When the gas-phase dissociative electron attachment e⁻ + Si(nPr)F2 → Si(nPr)F + F⁻ is calculated with r²SCAN-D4//ωB97X-D3(BJ) (remark: not checked against measurements), the thermodynamic threshold (T = 0 K) is 2.19 eV.
When the gas-phase dissociative ionization e⁻ + HfCl4(NCMe) → HfCl3(NCMe)⁺ + Cl + 2 e⁻ (NCMe: acetonitrile) is calculated with r²SCAN-D4//ωB97X-D3(BJ) (remark: not checked against measurements), the thermodynamic threshold (T = 0 K) is 10.53 eV.
When the gas-phase dissociative electron attachment e⁻ + SnH2Me → SnHMe + H⁻ is calculated with CCSD(T)//ωB97X-D3(BJ) (remark: not checked against measurements), the thermodynamic threshold (T = 0 K) is 1.26 eV.
We ran B2GP-PLYP-D3(BJ)//ωB97X-D3(BJ) on the reaction WH<sub>2</sub>F<sub>4</sub>(g) + e⁻ → WHF<sub>4</sub>⁺(g) + H⁻(g) + e⁻ (remark: not checked against measurements) and found that its thermodynamic threshold (T = 0 K) is 10.42 eV.
We ran ωB97M-V//ωB97X-D3(BJ) on dissociative ionization of gaseous SiOF<sub>2</sub> into SiF<sub>2</sub> + O⁺ + 2 e⁻ by electron impact (remark: not checked against measurements) and found that its thermodynamic threshold (T = 0 K) is 18.88 eV.
When the gas-phase ion-pair formation e⁻ + CpH → C5H5⁺ (SMILES [C]1=CCC=C1) + H⁻ + e⁻ (parent molecule: cyclopentadiene) is calculated with CCSD(T)//ωB97X-D3(BJ) (remark: not checked against measurements), the thermodynamic threshold (T = 0 K) is 12.35 eV.
When the Cl-loss channel forming RuCl2⁻ in DEA to gaseous RuCl3 is calculated with ωB97M-V//ωB97X-D3(BJ) (remark: not checked against measurements), the thermodynamic threshold (T = 0 K) is -0.45 eV.
When the reaction BiOCl(g) + e⁻ → BiCl⁺(g) + O⁻(g) + e⁻ is calculated with r²SCAN-D4//ωB97X-D3(BJ) (remark: not checked against measurements), the thermodynamic threshold (T = 0 K) is 10.27 eV.
We ran r²SCAN-D4//ωB97X-D3(BJ) on the dissociation of an isolated SiHFBrI molecule into SiHFI and Br⁻ upon capture of a free electron (remark: not checked against measurements) and found that its thermodynamic threshold (T = 0 K) is 0.59 eV.
When the gas-phase dissociative electron attachment e⁻ + MoCpH(CO)3 → MoCp(CO)3⁻ + H is calculated with ωB97M-V//ωB97X-D3(BJ) (remark: not checked against measurements), the thermodynamic threshold (T = 0 K) is 0.52 eV.
We ran ωB97M-V//ωB97X-D3(BJ) on the gas-phase dissociative ionization e⁻ + SiF3(OiPr) → SiF3 + OiPr⁺ (rearranged) + 2 e⁻ (remark: not checked against measurements) and found that its thermodynamic threshold (T = 0 K) is 11.06 eV.
We ran PBE0-D3(BJ)//ωB97X-D3(BJ) on the gas-phase DI channel e⁻ + SbFBr → 2e⁻ + SbF⁺ + Br (remark: not checked against measurements) and found that its thermodynamic threshold (T = 0 K) is 11.52 eV.
When gas-phase Cl⁺ formation via e⁻ + SnCl → Sn + Cl⁺ + 2e⁻ is calculated with B2GP-PLYP-D3(BJ)//ωB97X-D3(BJ) (remark: not checked against measurements; an atom's spin-orbit lowering may be too small), the thermodynamic threshold (T = 0 K) is 16.74 eV.
When Cr(OH)⁻ formation by electron attachment to gas-phase CrO(OH) with loss of a neutral oxygen atom is calculated with B2GP-PLYP-D3(BJ)//ωB97X-D3(BJ) (remark: not checked against measurements), the thermodynamic threshold (T = 0 K) is 4.72 eV.
When the gas-phase dissociative electron attachment e⁻ + Si(CH2tBu)(OMe)3 → Si(CH2tBu)(OMe)2⁻ + OCH3 is calculated with ωB97M-V//ωB97X-D3(BJ) (remark: not checked against measurements), the thermodynamic threshold (T = 0 K) is 3.93 eV.
We ran ωB97M-V//ωB97X-D3(BJ) on WHF<sub>4</sub>⁻ formation by electron attachment to gas-phase WH<sub>2</sub>F<sub>4</sub> with loss of a neutral hydrogen atom (remark: not checked against measurements) and found that its thermodynamic threshold (T = 0 K) is -0.36 eV.